{"compound": "MgCd3S4", "space_group": "P-43m", "system": "Cd on Mg's site", "method": "DD-RSH-CAM", "remark": "further charges may be stable", "(2+/0) level relative to the valence band maximum [eV]": 0.29, "(2+/0) level's depth below the conduction band minimum [eV]": 3.09}